First-principles data

According to hybrid DFT (HSE06), an aluminum-on-boron substitution in cubic boron arsenide (F-43m) has a nearest-neighbour Al–As distance, charge state 0 of 2.28 Å and an off-centre displacement of the Al atom at charge 0 of 0.01 Å.